First-principles data

1. gas-phase WCl$_{3}$⁺ production via e⁻ + WCl$_{3}$(NH$_{2}$) → WCl$_{3}$⁺ + NH$_{2}$ + 2e⁻: B2GP-PLYP-D3(BJ)//ωB97X-D3(BJ) (remark: not checked against measurements; a ground state's spin is unsure) 0 K thermochemical limit for the reaction 11.80 eV
2. gas-phase electron-impact dissociative ionization Rh(O)H$_{2}$ + e⁻ → O⁺ + RhH$_{2}$ + 2e⁻: ωB97M-V//ωB97X-D3(BJ) (remark: not checked against measurements) 0 K thermochemical limit for the reaction 16.99 eV
3. e + TeH(SiH$_{3}$) → H + Te(SiH$_{3}$)+ + 2e (dissociative ionization, gas phase): CCSD(T)//ωB97X-D3(BJ) (remark: not checked against measurements) 0 K thermochemical limit for the reaction 11.21 eV
4. the gas-phase dissociative electron attachment e⁻ + [LiF]2 → LiF⁻ + LiF: B2GP-PLYP-D3(BJ)//ωB97X-D3(BJ) (remark: not checked against measurements) 0 K thermochemical limit for the reaction 2.26 eV
5. the gas-phase dissociative electron attachment e⁻ + CoMe(CO)4 → Co(CO)4 + CH3⁻: PBE0-D3(BJ)//ωB97X-D3(BJ) (remark: not checked against measurements; the double hybrid and the other functionals disagree) 0 K thermochemical limit for the reaction 1.63 eV
6. polar dissociation of an isolated Mo(CO)(PH₃) molecule to Mo(PH₃)⁻ and CO⁺ by electron impact: PBE0-D3(BJ)//ωB97X-D3(BJ) (remark: not checked against measurements; a ground state's spin is unsure; the neutral has a lower form) 0 K thermochemical limit for the reaction 15.25 eV
7. dissociative electron attachment to gas-phase SiF$_{2}$Br$_{2}$ yielding SiFBr$_{2}$⁻ + F: B2GP-PLYP-D3(BJ)//ωB97X-D3(BJ) (remark: not checked against measurements) 0 K thermochemical limit for the reaction 3.64 eV
8. gas-phase dissociative ionization e⁻ + InCl2(OtBu) → InCl2⁺ + OtBu + 2 e⁻: PBE0-D3(BJ)//ωB97X-D3(BJ) (remark: not checked against measurements) 0 K thermochemical limit for the reaction 10.99 eV
9. gas-phase dissociative ionization e⁻ + Pd(acac) → Pd + acac⁺ (rearranged) + 2 e⁻, acac: acetylacetonato: PBE0-D3(BJ)//ωB97X-D3(BJ) (remark: not checked against measurements) 0 K thermochemical limit for the reaction 10.99 eV
10. gas-phase dissociative electron attachment e⁻ + CuCp(py) → Cu(py)⁻ (as loosely held pieces) + Cp, py: pyridine: B2GP-PLYP-D3(BJ)//ωB97X-D3(BJ) (remark: not checked against measurements) 0 K thermochemical limit for the reaction 2.65 eV
11. the gas-phase dissociative electron attachment e⁻ + TaCl4(NMe2) → TaCl3(NMe2) + Cl⁻: ωB97M-V//ωB97X-D3(BJ) (remark: not checked against measurements) 0 K thermochemical limit for the reaction 0.13 eV
12. dissociative electron capture by gaseous RuF₂(CO)₂ to give RuF(CO)₂⁻ and atomic fluorine: r2SCAN-D4//ωB97X-D3(BJ) (remark: not checked against measurements; a ground state's spin is unsure) 0 K thermochemical limit for the reaction 0.93 eV
13. the gas-phase dissociative electron attachment e⁻ + CF3CF=CH2 → CF3 + CH2=CF⁻, parent molecule: 2,3,3,3-tetrafluoropropene: PBE0-D3(BJ)//ωB97X-D3(BJ) (remark: not checked against measurements) 0 K thermochemical limit for the reaction 3.09 eV
14. gas-phase dissociative electron attachment e⁻ + Ge(OH)(hfac) → Ge(hfac)⁻ + OH, hfac: hexafluoroacetylacetonato: B2GP-PLYP-D3(BJ)//ωB97X-D3(BJ) (remark: not checked against measurements; a ground state's spin is unsure) 0 K thermochemical limit for the reaction 2.30 eV
15. electron-attachment-induced cleavage of vapor-phase SnF$_{2}$(NH$_{2}$)$_{2}$ into neutral SnF(NH$_{2}$)$_{2}$ and the atomic fluorine anion: ωB97M-V//ωB97X-D3(BJ) (remark: not checked against measurements) 0 K thermochemical limit for the reaction 1.55 eV
16. gas-phase ion-pair formation e⁻ + Pd(allyl) → Pd⁺ + allyl⁻ + e⁻: ωB97M-V//ωB97X-D3(BJ) (remark: not checked against measurements) 0 K thermochemical limit for the reaction 9.26 eV